Simulation summary

crystal & space group & case & method & remark & result \\
\hline
CrCo3 & P63/mmc & - & r2SCAN & - & formation energy 0.3 eV/atom \\
Mg3CrO6 & R3 & - & MACE-MPA-0 (machine-learned potential) & - & elastic constant C44 40.16 GPa; Poisson's ratio (Hill average) 0.330; longitudinal speed of sound in a polycrystal 7.221 km/s; transverse speed of sound in a polycrystal 3.637 km/s; elastic Debye temperature 556.6 K \\
Au2Ta3 & I4/mmm & - & MACE-MPA-0 (machine-learned potential) & - & bulk modulus 198 GPa \\
GaBPAs & R3m & -1.2% biaxial strain in the (0001) plane & HSE06 & - & volume 17 Å³/atom \\
In2AlSbAs2 & P-3m1 & - & PET-OMAD-S (machine-learned potential) & - & formation energy -0.1 eV/atom \\
ordered Sn0.6Ge0.1Si0.3 & R3m & +3% biaxial strain in the (0001) plane & PET-OMAD-S (machine-learned potential) & - & energy relative to the unstrained cell 13.97 meV/atom; mean in-plane stress, positive in tension 2.526 GPa \\
RuPdNi2B2 & Fmm2 & -2.4% biaxial strain in the (010) plane, other dimensions held & SevenNet-0 (machine-learned potential) & - & energy relative to the unstrained cell 18.21 meV/atom; mean in-plane stress, positive in tension -12.41 GPa \\
Li2ZnGeS4 & Ama2 & - & BEEF-vdW & - & mean electron effective mass 0.33 m_e \\
ScYCs2S4 & P-3m1 & - & LDA & - & mean electron effective mass 0.57 m_e \\
Ga2Mo3 & P4/mbm & - & r2SCAN & - & density 9.369 g/cm³; mean distance to the nearest neighbour 2.525 Å; lattice constant a 6.723 Å; lattice constant c 3.351 Å; mean distance from the Ga site to its 9 nearest neighbours 2.596 Å \\
Zr2PbB & R-3m & - & MACE-MPA-0 (machine-learned potential) & without LO-TO splitting & highest zone-center phonon frequency 427 cm-1 \\
SnSi2 & Pmna & +2% uniaxial strain along [010] & r2SCAN & - & longest distance from Sn to its first shell of neighbours 2.830 Å; mean transverse strain -0.588 % \\
ZnCsP & P-6m2 & -2.4% uniaxial strain along [1-100] & mTASK & - & mean electron effective mass 0.38 m_e \\
Pb4SSe2Te & I-42m & - & HSE06 & - & calculated band gap 1.0 eV \\
Zn4Ag4ScYSr2 & C2/m & - & HSE06 & - & formation energy -0.3 eV/atom \\
InSc3La4O12 & P-1 & - & PBEsol & - & mean electron effective mass 1.87 m_e \\
Pb2Zn5S4Se3 & R3m & - & HSE06 & - & calculated band gap 1.0 eV \\
GeBi2S2Te2 & Pmm2 & - & TM & doubtful: it includes the strain energy of another functional's geometry & formation energy -0.1 eV/atom \\
Zn4CdSeTe4 & Imm2 & - & SG4 & - & formation energy -0.4 eV/atom \\
Au2HgSiS3Se & Cm & - & HSE06 & - & calculated band gap 1.1 eV \\
ordered GeS0.5Se0.5 & Pmn21 & +1.6% biaxial strain in the (010) plane & LDA & doubtful: it relaxed to a cell whose proportions differ from the given one's by over 8% & volume 21 Å³/atom \\
phosphorus pentachloride (PCl5) & P4/nmm & - & v2-sregTM & - & mean electron effective mass 0.59 m_e \\
Ti3Ni2O8 & C2/m & - & PBEsol & - & net magnetic moment 0.3 μB/atom \\
FeLiSe2 & P63mc & - & PBEsol & - & calculated band gap 0.0 eV \\
Zn4S2SeTe & P3m1 & - & HSE06+D3(BJ) & - & calculated smallest direct gap 1.277 eV \\
AuSrO2 & C2/m & -1.5% uniaxial strain along [010] & WC & - & energy relative to the unstrained cell 1.643 meV/atom; uniaxial stress, positive in tension -2.303 GPa \\
Al4CuZnO8 & F-43m & - & r2SCAN & - & density of states within about 0.4 eV of the Fermi level 0.222 states/eV per atom; spin polarisation near the Fermi level -97.94 %; largest spin moment on one atom 0.649 μB \\
Zr2Se3 & R-3 & - & PET-MAD-S 1.6 (machine-learned potential) & - & shear modulus (Hill average) 41.03 GPa; Young's modulus (Hill average) 101.7 GPa; elastic constant C11 109.4 GPa; elastic constant C12 29.55 GPa; elastic constant C13 49.21 GPa; elastic constant C33 113.9 GPa \\
Co5MnSb & P4/mmm & - & PBEsol+SOC & - & density of states within about 0.2 eV of the Fermi level 1.236 states/eV per atom; largest spin moment on one atom 1.409 μB; largest orbital moment on one atom, in size 0.020 μB \\
titanium oxybromide (TiOBr) & Pmmn & - & BEEF-vdW & - & formation energy -2.2 eV/atom \\
Ni5Pt7 & Pmm2 & -2% biaxial strain in the (010) plane & MEAM (force field) & - & energy relative to the unstrained cell 9.260 meV/atom; mean in-plane stress, positive in tension -5.452 GPa \\
Mg2SiS4 & P-3m1 & +1% uniaxial strain along [11-20] & r2SCAN+D3(BJ) & - & calculated smallest direct gap 2.804 eV \\